First-principles data

A neutral aluminum antisite on the gallium site (AlGa) in GaAl5 in P-3m1, No. 164 (supercell size: 24 atoms) was studied in PBEsol, where its density of states within about 0.4 eV of the Fermi level equals 0.416 states/eV per atom.
A neutral missing niobium atom (VNb) in TiNbC in R-3m, No. 166 (supercell size: 24 atoms) was studied in r2SCAN, where its mean outward shift of the defect site's first shell of neighbours equals 0.043 Å and its largest shift of a host atom equals 0.118 Å.
Platinum replacing palladium (PtPd) in Cs2PbPdCl6 in Fm-3m, No. 225 (substitution level 1/4) was studied in HSE06 (remark: doubtful: it includes the strain energy of another functional's geometry), where its substitution energy equals 0.67 eV.
Within r2SCAN+SOC, tungsten replacing zirconium (WZr) in MgSc2Zr in P4/mmm, No. 123 (substitution level 1/8) is found to have a density of states within about 0.4 eV of the Fermi level of 0.987 states/eV per atom.
Within HSE06, a (001) film of MgScNi (about 8 Å thick (on the ordered crystal's own axes), with In for the outermost Mg) is found to have a density of states within about 0.2 eV of the Fermi level of 0.428 states/eV per atom.
Gallium replacing antimony (GaSb) (8-fold site) in La3TiSb5 in P6_3/mcm, No. 193 (substitution level 1/20) was studied in r2SCAN, where its substitution energy equals 1.40 eV.
monoclinic gallium sesquisulfide in Cc, No. 9 was studied in TASK, where its onset of strong absorption (10 per μm) equals 4.372 eV, its reflectance at 589 nm equals 15.70 %, its refractive index at 589 nm equals 2.313, its extinction coefficient at 589 nm equals 0.000, its refractive index at 193 nm equals 2.589 and its extinction coefficient at 193 nm equals 1.315.
Within WC, CrPd2Au6 (010) in C2/m, No. 12 (d_slab = 6.0 Å) (remark: not the ground state) is found to have a density of states within about 0.2 eV of the Fermi level of 0.467 states/eV per atom and a largest spin moment on one atom of 4.222 μB.